Task: estimate the PBEsol result for Ir₂PdMg₃ [Cmmm, #65].
Answer: computed band gap 0.0 eV

Q: What does r²SCAN give for WRh₄ [I4/m, #87]?
A: The computed band gap is 0.0 eV.

Q: What does r²SCAN+SOC give for MnAl₂ [P4/mmm, #123] (on the lattice of MnGa2)?
A: The computed band gap is 0.0 eV.

Q: What does HSE06 give for Ga₂S₂Se [Cc, #9]?
A: The computed band gap is 2.8 eV.

Task: estimate the HSE06 result for RbKSb₂S₄ [C2, #5] (+1.6% biaxial strain in the (001) plane).
Answer: computed band gap 2.5 eV

Task: estimate the HSE06 result for CaAu2O4 [I41/a].
Answer: computed band gap 3.3 eV

Task: estimate the HSE06 result for Ca₂PdAu [Fm3̄m, #225] (+0.5% biaxial strain in the (110) plane).
Answer: computed band gap 0.0 eV

Q: What does HSE06 give for CdAlSiN₃ [P2₁, #4] (+1.5% biaxial strain in the (100) plane)?
A: The computed band gap is 3.2 eV.

Q: What does MS-PBEl give for Hf₂GeN₄ [I4̄2d, #122]?
A: The computed band gap is 1.9 eV.

Task: estimate the TM result for ScAu₂Zn [Fm3̄m, #225].
Answer: computed band gap 0.0 eV

Q: What does GW (G₀W₀@r²SCAN) give for CaBeGe [F4̄3m, #216]?
A: The computed band gap is 1.1 eV.

Q: What does rMS-RPBEl give for D0a TaNi₃?
A: The computed band gap is 0.0 eV.